amorphous indium tin oxide (In:Sn = 1:1 in atomic ratio) with interstitial hydrogen was studied in HSE06 (relaxed in HSE06) (remark: a learned potential made the glass; not checked against measurements; some of its traps are shallow in r2SCAN, and may ionise in a larger cell), where its standard deviation σ across sites of the energy of H bound as O–H beside two trapped electrons with respect to hydridic H, both at charge -1 equals 0.55 eV.
interstitial hydrogen in amorphous aluminum tin zinc oxide (Al:Sn:Zn = 1:2:4) was studied in r2SCAN (remark: a learned potential made the glass; not checked against measurements; some of its traps are shallow in r2SCAN, and may ionise in a larger cell), where its standard deviation σ across sites of the energy of H bound as O–H beside two trapped electrons with respect to hydridic H, both at charge -1 equals 0.42 eV.